* lone Co adatom on 1.5% biaxially compressed Ag(111): r2SCAN+rVV10 nearest-neighbor Ag distance at the lowest-energy site 2.56 Å, adatom height at the lowest-energy site, relative to the outermost atom of the clean surface 1.91 Å, Bader charge at the most stable site 0.22 e, size of the adatom's Hirshfeld spin moment at its lowest-energy binding site 2.14 Bohr magnetons, ΔE_hcp-fcc 0.003 eV